At the GGA-PBEsol level, Ga3AlAs2Sb2 in R3m (+2% uniaxial strain along [1-100], other dimensions held) (remark: without LO-TO splitting) shows an ω_max(Γ) of 349 cm^-1.